Simulation summary

Calculations on the (110) tetragonal Cu4ScY5 surface (P4/mmm) (4.8-Å-thick slab) with HISS (remark: doubtful: it includes the strain energy of another functional's geometry) yield a surface energy of 1.0 J/m².
Calculations on a neutral Zn antisite on the Ga site (Zn_Ga) in monoclinic Ag3GaMgZn (P2_1/m) (36 atoms/cell) with r2SCAN yield a mean outward shift of the defect site's first shell of neighbours of -0.022 Å and a largest shift of a host atom of 0.048 Å.